crystal  space group  system  method  remark  result  experimental value
MnFe3Ge8  C222  -  optB88-vdW  -  electronic density of states near the Fermi level (within about 0.4 eV) 0.519 states/eV per atom; spin polarization near the Fermi level -20.56 %; maximum local spin moment 1.255 Bohr magnetons  -
PtIr5W6  Pmm2, orthorhombic  -  PW91  -  electronic density of states near the Fermi level (within about 0.4 eV) 0.598 states/eV per atom  -
MoWTa2S8  Cm, monoclinic  -  r2SCAN  -  electronic density of states near the Fermi level (within about 0.4 eV) 0.370 states/eV per atom  -
GaIn5NAs5  P3m1, trigonal  -  PBEsol  -  electronic density of states near the Fermi level (within about 0.4 eV) 0.116 states/eV per atom  -
Co7Mo3Nb2W  R3m, rhombohedral  (11-20) plane strained biaxially by +0.75%  PBEsol  -  electronic density of states near the Fermi level (within about 0.4 eV) 1.192 states/eV per atom; spin polarization near the Fermi level -6.17 %; maximum local spin moment 0.998 Bohr magnetons; ΔE vs. the undeformed cell 2.361 meV/atom; average in-plane stress (tensile positive) 3.911 GPa  -
Nb3VO8  Cmmm  -1.2% uniaxial strain along [001]  r2SCAN  -  electronic density of states near the Fermi level (within about 0.4 eV) 0.283 states/eV per atom; spin polarization near the Fermi level 54.29 %; maximum local spin moment 2.166 Bohr magnetons; ΔE vs. the undeformed cell 1.420 meV/atom; longitudinal stress in uniaxial tension (+) or compression (−) -3.043 GPa  -
MoTiTe4  C2/m, monoclinic  +2% strain along [010], no Poisson relaxation  rev-vdW-DF2  -  electronic density of states near the Fermi level (within about 0.4 eV) 0.731 states/eV per atom; ΔE vs. the undeformed cell 3.004 meV/atom; longitudinal stress in uniaxial tension (+) or compression (−) 1.873 GPa  -
W4Ge3Si5  Cm, monoclinic  -  revPBE  -  electronic density of states near the Fermi level (within about 0.4 eV) 0.189 states/eV per atom  -
NbTi3O8  Pmm2  +1.5% biaxial strain in the (100) plane  PBEsol  -  electronic density of states near the Fermi level (within about 0.4 eV) 0.486 states/eV per atom; ΔE vs. the undeformed cell 4.743 meV/atom; average in-plane stress (tensile positive) 2.918 GPa  -
Ti2MgO4  Fd-3m, cubic  (001) plane strained biaxially by +2%  r²SCAN+rVV10  -  electronic density of states near the Fermi level (within about 0.4 eV) 0.442 states/eV per atom; spin polarization near the Fermi level 78.99 %; maximum local spin moment 0.818 Bohr magnetons  -
Co5CuSe8  F-43m, cubic  at the lattice parameters of CuCo5S8  PBE  -  electronic density of states near the Fermi level (within about 0.4 eV) 0.395 states/eV per atom  -
Mo2SbTe3  P3m1  -  vdW-DF-C09  -  electronic density of states near the Fermi level (within about 0.4 eV) 0.756 states/eV per atom  -
Mn2OS  R-3m, rhombohedral  NM calculation  PBEsol  -  electronic density of states near the Fermi level (within about 0.4 eV) 1.177 states/eV per atom; energy relative to the FM-initialized state 548.6 meV per Mn atom  -
Hf3Zr4N7  C2/m, monoclinic  (001) plane strained biaxially by +3%  r2SCAN  -  electronic density of states near the Fermi level (within about 0.4 eV) 0.294 states/eV per atom; ΔE vs. the undeformed cell 31.71 meV/atom; average in-plane stress (tensile positive) 14.05 GPa  -
ZnAuMn2  P4/mmm, tetragonal  -  PBE  -  electronic density of states near the Fermi level (within about 0.4 eV) 0.602 states/eV per atom; maximum local spin moment 3.524 Bohr magnetons  -
ReMo3S8  P-6m2, hexagonal  (0001) plane strained biaxially by -1.2%  PBE+D3(BJ)  -  electronic density of states near the Fermi level (within about 0.4 eV) 0.238 states/eV per atom; ΔE vs. the undeformed cell 3.282 meV/atom; average in-plane stress (tensile positive) -2.592 GPa  -
Na3Fe3NiO8  R-3m  -  PBE  doubtful  electronic density of states near the Fermi level (within about 0.4 eV) 0.527 states/eV per atom; spin polarization near the Fermi level -97.21 %; maximum local spin moment 1.206 Bohr magnetons  -
Pd4Se3S5  R3, rhombohedral  (0001) plane strained biaxially by +0.8%  PW91  -  electronic density of states near the Fermi level (within about 0.4 eV) 0.580 states/eV per atom  -
Ta5TiC6  P-3m1, trigonal  -  PBE  -  electronic density of states near the Fermi level (within about 0.4 eV) 0.308 states/eV per atom  -
Cd3Mn  P4/mmm, tetragonal  -  BLYP  -  electronic density of states near the Fermi level (within about 0.4 eV) 0.521 states/eV per atom; maximum local spin moment 3.855 Bohr magnetons  -
LuSbAs  C2  -  TPSS  -  electronic density of states near the Fermi level (within about 0.4 eV) 0.264 states/eV per atom  -
fcc Ir  Fm-3m  -  LDA  -  electronic density of states near the Fermi level (within about 0.4 eV) 0.994 states/eV per atom  -
Ni4Ti4GeSi3  Pm, monoclinic  +2.25% [010]/[001] shear strain  PBEsol  -  electronic density of states near the Fermi level (within about 0.4 eV) 0.530 states/eV per atom; ΔE vs. the undeformed cell 2.385 meV/atom; shear stress component 2.615 GPa  -
AlTi6SiC4  P-6m2, hexagonal  (0001) plane strained biaxially by +1%  r²SCAN+D3(BJ)-ATM  doubtful: the average over energy may be far from the value at the Fermi level itself, and can even change the other way  electronic density of states near the Fermi level (within about 0.4 eV) 0.298 states/eV per atom  -
La2Mg17  P6_3/mmc, hexagonal  (11-20) plane strained biaxially by -1%  PBE  -  electronic density of states near the Fermi level (within about 0.4 eV) 0.461 states/eV per atom; ΔE vs. the undeformed cell 1.350 meV/atom; average in-plane stress (tensile positive) -0.883 GPa  -
Sn4S3Se4Te  P3m1, trigonal  -1.5% [0001] uniaxial strain  r²SCAN+D3(BJ)  -  electronic density of states near the Fermi level (within about 0.4 eV) 0.109 states/eV per atom; ΔE vs. the undeformed cell 0.619 meV/atom; longitudinal stress in uniaxial tension (+) or compression (−) -0.461 GPa  -
rhombohedral elemental bismuth  R-3m, rhombohedral  -  revPBE  doubtful  electronic density of states near the Fermi level (within about 0.4 eV) 0.169 states/eV per atom  -
Ni6Pt  C2/m, monoclinic  moments aligned ferromagnetically  PW91  -  electronic density of states near the Fermi level (within about 0.4 eV) 1.486 states/eV per atom; spin polarization near the Fermi level -59.39 %; maximum local spin moment 0.693 Bohr magnetons  -
AlTaTiC  P-3m1, trigonal  P-3m1 chemical order, 0% hetero-pairs  PBEsol  -  electronic density of states near the Fermi level (within about 0.4 eV) 0.327 states/eV per atom  -
Pd2Mn  Pnma, orthorhombic  -  LDA  -  electronic density of states near the Fermi level (within about 0.4 eV) 0.625 states/eV per atom; maximum local spin moment 3.587 Bohr magnetons  ordered moment 4 μB (orthorhombic, powder, for Mn, sample with 32 at% Mn, neutron diffraction)
GeSiCSn  P3m1  -  PBEsol  -  electronic density of states near the Fermi level (within about 0.4 eV) 0.336 states/eV per atom  -
Zn5Pt5Sr2  Amm2, orthorhombic  -  AM05  -  electronic density of states near the Fermi level (within about 0.4 eV) 0.383 states/eV per atom  -